DFT results

## tetragonal P42/nmc ZrO2 with Ce substituting 6.25% of the cations, Zr30Ce2O64 SQS supercell, one configuration, matched to the polar phase's (001) plane at 0% biaxial strain, own lowest-energy orientation
r2SCAN+rVV10 results
remark: this method missed its lab check
energy relative to the polar Pca21 film: 22.3 meV per formula unit

## amorphous In-Ga-Zn oxide (In:Ga:Zn = 2:1:1), O atom (bonded to 3 In and 1 Ga; 2.96 Å from the defect) at interstitial H (charge -1; as H on metal; nearest metals In at 1.7 Å, In at 2.1 Å, Zn at 2.5 Å, In at 3.2 Å and In at 3.4 Å)
DFT (r2SCAN) results
remark: such values missed their lab check; a learned potential made the glass; usually not the lowest form at this charge; includes a lasting rearrangement of the glass
quadrupole coupling C_Q of ¹⁷O: 2.32 MHz
field-gradient asymmetry η: 0.46

## Al at the coincidence interface of Rh(111) with Al-terminated α-Al2O3(0001), Γ = 1/0.75 atoms/nm², 3:1 interface supercell, twisted by 30°, Al2O3 lattice strained -2.2% and -2.2%
DFT (PBEsol) results
remark: not checked against measurements; an idealized interface, with no sites tried inside the Al2O3; the cell's two interfaces act on each other across the thin layer
segregation energy from a substitutional site in bulk Rh (negative if bound) (most stable site): -0.37 eV

## one Br dopant at a first-layer Ti lattice site of the Ti(0001) slab, optimized geometry has Br off its nominal site
r2SCAN+rVV10 on rescaled rev-vdW-DF2 geometries results
remark: the same calculation in rev-vdW-DF2 missed its lab check on pure metals; magnetic, but relaxed without spin; metastable, as the impurity lies lower away from the site
substitution energy (Br taken from gaseous HBr minus ½ H2, Ti returned to solid Ti): -2.25 eV
segregation energy (from the like site 4.5 Å deep, negative if this site is favored): -3.24 eV

## Rb–Zr pair (neutral atoms, isolated), b = 0 trajectory on the lowest electronic state found, as a function of relative translational energy
scalar-relativistic PBE0 results
remark: not checked against measurements
distance of closest approach (at 1000 eV): 0.639 Å
distance of closest approach (at 3000 eV): 0.4585 Å

## H interstitial near the amorphous HfO2/amorphous InGa3Zn2O8 interface, amorphous HfO2 layer, 6.0 Å away from interface 2, bonded to 1 oxygen when the charge is +1 and to 2 hafnium when it is -1, Fermi level at the top of the valence band of amorphous InGa3Zn2O8, with respect to H2 molecules
HISS results
remark: one site in one model; not checked against measurements
formation energy (charge 0): 2.38 eV
formation energy (charge -1): 4.57 eV

## amorphous AlN network, reaction Al-N + H2 → Al-H + H-N of one molecule with one Al-N bond, single representative site, r(Al–N) = 1.97 Å, 4 N on the attacked Al, 4 Al on the leaving N, angles to the bond 89°/107°/112°
r2SCAN on r2SCAN+rVV10 geometries results
remark: not checked against measurements; a learned potential made the glass; the search is unsure in glasses with a metal
energy of the molecule beside the bond before it reacts (relative to the free gas and the empty glass): 1.39 eV

## a-MoO3 surface (4.1 OH nm⁻²) representing the native oxide of molybdenum, reaction [C4H9S]* + MoCl5 → Cl* + [C4H9S]MoCl4 at a full inhibitor layer of butanethiol (bound by BuSH + OH* → C4H9S* + H2O; 4.1 per nm²), less one molecule per cell,, 1.46 nm² surface unit cell
rev-vdW-DF2//r2SCAN+rVV10 results
remark: not checked against measurements; a structure isn't fully relaxed; one patch of a glass that a learned potential made; other bonds change too
reaction energy (from the separated reactants to the adsorbed products): -0.34 eV

## reaction SiH4* → SiH3* + H* on Ni/Si-terminated NiSi(111) precovered with 1.9 acac per nm², 1.54 nm² cell, acac: acetylacetonate
r2SCAN+rVV10//rev-vdW-DF2 results
remark: not checked against measurements
reaction energy (each species adsorbed separately): -1.23 eV

## pristine monoclinic HfO2(-111), one impact of a neutral 25 eV Cl atom, incident along the normal, aimed at a point 0.1 Å from the highest Hf atom, on a line that passes 1.69 Å from O at the top and 0.10 Å from Hf 0.9 Å below the top, slab at 0 K, depths below the host's highest atom, negative above it
r2SCAN molecular dynamics results
remark: one trajectory, not a mean
distance from the projectile to its nearest atom (at 33.9 fs): 1.87 Å
distance from the projectile to its nearest atom (at 42.1 fs): 2.38 Å
distance from the projectile to its nearest atom (at 50.1 fs): 2.76 Å
distance from the projectile to its nearest atom (at 58.3 fs): 3.19 Å

## removal of one bromine atom from an isolated CHCl2Br molecule to leave CHCl2
B2GP-PLYP-D3(BJ)//ωB97X-D3(BJ) results
remark: not checked against measurements
bond dissociation energy at 0 K: 2.43 eV

## clean Ru(0001) surface, tricarbonyl(trimethylenemethane)ruthenium adsorbed on a full inhibitor layer of hexanethiol (bound by HexSH → C6H13S* + ½ H2; 5.7 per nm²), less one molecule per cell,, 1.57 nm² surface unit cell
transition-state theory on r2SCAN+rVV10 results
remark: not checked against measurements; with estimated vibrations
Arrhenius activation energy of molecular desorption (250 °C): 0.48 eV
log10 of the prefactor of molecular desorption in s⁻¹ (250 °C): 17.6
log10 of the rate constant of molecular desorption in s⁻¹ (150 °C): 11.9
log10 of the rate constant of molecular desorption in s⁻¹ (250 °C): 13.0

## CH3OH/RuAl(100) (Al-terminated)
optB88-vdW//rev-vdW-DF2 results
remark: the same calculation in rev-vdW-DF2 missed its lab check
adsorption energy (negative if bound): -0.80 eV
formation energy (against CH4(g), H2O(g) and H2(g)): 0.36 eV

## clean Cu(111) surface, reaction SiMe3Cl → C3H8ClSi* + H* (by C-H scission; SiMe3Cl = chlorotrimethylsilane), 0.88 nm² surface unit cell
RPBE//r2SCAN+rVV10 results
remark: not checked against measurements
reaction energy (from the separated reactants to the adsorbed products, with the surface annealed): 1.53 eV

## wurtzite AlN co-doped with Mg (8.33% of cation sites) and Ti (8.33% of cation sites), (0001)-oriented film at 0% biaxial strain, single Al40Mg4Ti4N48 special quasirandom structure
r2SCAN+rVV10 results
remark: the same calculation in HSE06 missed its lab check
calculated band gap (counting any defect levels): 2.28 eV

## amorphous SiBCN (hydrogen content 8 at.%, cell composition Si28B24N54C8H10), one N2 molecule
rev-vdW-DF2 on r2SCAN+rVV10 geometries results
remark: not checked against measurements; the glass is a bond-switching model; for the intact gas, which may also react with the glass; in some cells counted from a lower form of the glass
solution energy at the lowest site (from the free gas, negative if bound, median over 5 cells): -0.30 eV

## bond scission of adsorbed NH2N that gives NHN* and H* on iridium (111)
rev-vdW-DF2 results
N-H distance in the transition state (breaking bond): 1.48 Å
magnitude of the transition state's imaginary frequency (rigid slab): 866 cm-1
net Bader charge on the adsorbate in the transition state: -0.09 e
zero-point correction to the forward barrier: -0.22 eV

## gas-phase ligand exchange WH2Cp2 + AlCl3 → WHCp2Cl + AlHCl2
transition-state theory with Eckart tunneling on PW6B95-D3(BJ)//ωB97X-D3(BJ) results
remark: not checked against measurements; the pair may be trapped as a complex
log10 of the rate constant in cm³ molecule⁻¹ s⁻¹ (100 °C, high-pressure limit): -19.7
log10 of the rate constant in cm³ molecule⁻¹ s⁻¹ (200 °C, high-pressure limit): -18.3
log10 of the rate constant in cm³ molecule⁻¹ s⁻¹ (300 °C, high-pressure limit): -17.7
log10 of the rate constant in cm³ molecule⁻¹ s⁻¹ (400 °C, high-pressure limit): -17.4

## one F atom replacing one O atom in amorphous In-Ga-Zn oxide (In:Ga:Zn atomic ratio 5:1:3), O site, first shell in the undefected cell: 2 Zn at 1.91, 1.98 Å + 2 In at 2.16, 2.23 Å
DD-PBE0 results
remark: a learned potential made the glass; not checked against measurements; one site in one model
transition level below conduction band (+1/-1): -1.28 eV

## clean Si(001)-2×1, strained by −1.5% in its plane, reaction BH3(g) → BH2* + H* (dissociative adsorption) at the two atoms of one dimer (bare Si and bare Si), 2.29 nm² cell
rev-vdW-DF2//r2SCAN+rVV10 results
remark: r2SCAN+rVV10 missed its lab check on barriers
activation barrier (from the adsorbed state): 0.07 eV
transition-state energy (relative to the separated reactants): -1.85 eV
reverse barrier: 0.04 eV

## amorphous Si2N2O with surface coverages of 1.7 nm⁻² for NH2, 3.4 nm⁻² for OH and 3.4 nm⁻² for NH, reaction N-H* + SiHCl3 → N-SiHCl2* + HCl, at a gas pressure of 10 Pa, in a 1.18 nm² simulation cell
transition-state theory on r2SCAN+rVV10 results
remark: this method missed its lab check on sticking probabilities; includes a surface proton's move; its edge-sharing tetrahedra may be unusually reactive; one patch of a glass that a learned potential made; the product isn't quite the equation's; the slab has a lower form; with estimated vibrations
log10 of the net rate per site in s⁻¹, ignoring competing reactions (150 °C): -1.3
log10 of the net rate per site in s⁻¹, ignoring competing reactions (250 °C): -1.2
log10 of the net rate per site in s⁻¹, ignoring competing reactions (350 °C): -1.1
log10 of the net rate per site in s⁻¹, ignoring competing reactions (450 °C): -1.0

## O interstitial defect in a low-density amorphous InGaZnO4 network (4.75 g cm⁻³), relative to (1/2)O2 with E_F at the CB minimum, site whose relaxed q = 0 state is a peroxy group, bonds in Å: first O to Zn 1.92 and In 2.20, second O to In 2.14 and 2.31
HISS results
remark: a learned potential made the glass; not checked against measurements, and a related check on crystals missed; one site in one model
formation energy (charge -2): -1.42 eV

## the gas-phase reaction W((CH3)3CN)2(N(CH3)2)2 → WH((CH3)3CN)2(N(CH3)2) + CH3NCH2
transition-state theory on r2SCAN-D4//PBE0-D3(BJ) with Lindemann falloff results
remark: the same calculation in ωB97M-V missed its lab check on main-group rates
log10 of the rate constant in s⁻¹ (300 °C, in 100 Pa of N2): -5.9

## 2,2,6,6-tetramethyl-3,5-heptanedione (enol) adsorbed on amorphous SiO2 with 2.1 OSiMe3 and 2.1 OH per nm², coverage 0.69 per nm², reacted: C12H23O2 (with CH3 from the surface, on Si)
r2SCAN+rVV10 results
remark: not checked against measurements; one small patch, and a learned potential made the glass; the surface is metastable, as it has a lower form; other products may be lower
reactive adsorption energy from the gas (negative if exothermic): -1.12 eV